Calculated properties

triclinic Ag2AlInSeS3 [No. 1]; PBEsol (remark: doubtful); average high-frequency dielectric constant: 7.474; direction-averaged n(0): 2.734
tetragonal Ni2ZnGe (nickel zinc germanide) [No. 123]; rVV10; V/N: 13 A^3/atom
rhombohedral MgLaCu2 intermetallic [No. 166]; r²SCAN+SOC; V/N: 21 A^3/atom
cubic Nb2MoPt intermetallic [No. 225]; HSE06; ΔE_f: -0.3 eV/atom
RhIn2 [I4/mcm]; BEEF-vdW; ΔE_f: -0.3 eV/atom
Zr2Ti [I4/mmm]; HSEsol; average DOS within approximately ±0.4 eV of the Fermi level: 1.263 states/eV per atom
cubic Ca6GeO8 [No. 225]; r²SCAN+D3(BJ)-ATM (remark: doubtful: it includes the strain energy of another functional's geometry); ΔE_f: -3.0 eV/atom
CaPtAl3 [I4mm]; PET-OMAD-S (machine-learned potential) (remark: without LO-TO splitting); top zone-centre optical mode: 343 cm-1
Ag4SiGeTe6 [Cm]; PBEsol; transverse elastic wave velocity in the polycrystal: 1.525 km s⁻¹; Debye temperature from elastic constants: 164.9 K
monoclinic Ag2MnInO4 (silver manganese indium oxide) [No. 12]; LDA; average DOS within approximately ±0.4 eV of the Fermi level: 0.173 states/eV per atom; highest spin magnetic moment among all atomic sites: 3.352 Bohr magnetons
Ga2STe2 [Imm2]; HLE17; calculated VBM–CBM gap: 1.9 eV
cubic hafnium disulfide (HfS2) [No. 227]; HLE16; calculated smallest direct gap: 1.116 eV
BaCoIrO6 [P312]; PBEsol; V/N: 14 A^3/atom
Pb4CdSTe4 [R3m]; LDA; V/N: 29 A^3/atom
orthorhombic PdSe2F [No. 20]; SevenNet-0 (machine-learned potential); wavenumber of the lowest-lying optical phonon at the Brillouin zone centre (negative if imaginary): -64.21 cm-1
tetragonal Cu2HgSnS4 (copper mercury tin sulfide) [No. 121], biaxial ε_∥ = +0.75%, (001) plane; r²SCAN; strain perpendicular to the (001) plane: -0.998 %
rhombohedral KMg4Sb3 (potassium magnesium antimonide) [No. 166], ε_biax = +3% in the (0001) plane, all other strains zero; LAK; calculated VBM–CBM gap: 1.0 eV
tetragonal Ba3In2O5Se [No. 123]; PBEsol; bulk modulus B: 79 GPa
rhombohedral CaAl2B2O7 [No. 155], at a pressure of 4 GPa; r²SCAN; cell length a: 4.751 Å; lattice parameter c: 23.28 Å; mass density: 2.492 g/cm³; nearest-neighbor distance averaged over all atoms: 1.521 Å; shortest Ca–neighbor distance in the first coordination shell: 2.342 Å; longest center-to-vertex distance in the Ca coordination polyhedron: 2.342 Å
rock-salt lead selenide [No. 225], -2.4% uniaxial strain parallel to [111]; HSE06; calculated smallest direct gap: 0.737 eV; elastic strain energy: 2.640 meV/atom; applied uniaxial stress (σ > 0 for tension): -1.171 GPa; vs experimental value: unstrained PbSe (rocksalt, Fm-3m): smallest direct gap = 0.29 eV (300 K)
rhombohedral BaAs2O4 [No. 166]; r²SCAN+D3(BJ) (remark: doubtful: two programs disagree under rVV10); m_e*: 1.63 m_e
monoclinic TaW2Ru intermetallic [No. 12]; r²SCAN; average DOS within approximately ±0.2 eV of the Fermi level: 0.698 states/eV per atom; mean Fermi speed: 5.028 10⁵ m/s; direction-averaged ω_p: 6.156 eV; direction-averaged resistivity scaling figure of merit (ρ_0λ): 7.986 10⁻¹⁶ Ω m²
InSc2N3 [I-4m2]; HSE06; calculated VBM–CBM gap: 3.0 eV
monoclinic Sc3Co6CdIn2 intermetallic [No. 12]; HISS+SOC; V/N: 15 A^3/atom
monoclinic KSbS2 [No. 15], +1.5% uniaxial strain parallel to [010]; PBEsol; elastic strain energy: 0.261 meV/atom; applied uniaxial stress (σ > 0 for tension): 0.195 GPa
trigonal VPtTe4 (vanadium platinum telluride) [No. 164]; PBEsol; average DOS within approximately ±0.2 eV of the Fermi level: 0.627 states/eV per atom; near-E_F spin polarization: 64.74 %; highest spin magnetic moment among all atomic sites: 2.202 Bohr magnetons
BaZnGaSn2 [I-4m2]; PBEsol; resistivity–mean free path product in the basal plane: 20.18 10⁻¹⁶ Ω m²; ρλ product along [001]: 87.99 10⁻¹⁶ Ω m²; isotropic Poisson ratio (VRH): 0.290; longitudinal sound speed in the polycrystalline material: 3.477 km s⁻¹; transverse elastic wave velocity in the polycrystal: 1.891 km s⁻¹; Debye temperature from elastic constants: 211.8 K
Cs3F2Br [P-3m1], -1.5% biaxial strain in the (10-10) plane; r²SCAN; V/N: 32 A^3/atom
trigonal Hg2Zn4Se3Te3 [No. 156]; r²SCAN; V/N: 28 A^3/atom
LaNiAl3 [I4mm]; r²SCAN+rVV10; ΔE_f: -0.6 eV/atom
LiAuH2 [R-3m], -2% uniaxial strain along [11-20]; MACE-MPA-0 (machine-learned potential); V/N: 11 A^3/atom
tetragonal Hf3TiCN2 [No. 107]; MACE-MPA-0 (machine-learned potential); ΔE_f: -1.3 eV/atom